amorphous In-Ga-Zn oxide (In:Ga:Zn = 1:3:6), Zn atom (bonded to 3 O; to 4 O without the defect; 3.00 Å from the defect) at interstitial H (charge -1; as a hydroxyl; nearest metals Zn at 2.5 Å, Ga at 2.5 Å, Zn at 2.5 Å, Ga at 2.7 Å and Zn at 3.0 Å) / LAK on r²SCAN geometries (remark: such values missed their lab check; a learned potential made the glass; metals trap two of the electrons, and in HSE06 such forms are almost never as stable as charge +1; includes a lasting rearrangement of the glass) / ⁶⁷Zn C_Q: 30.5 MHz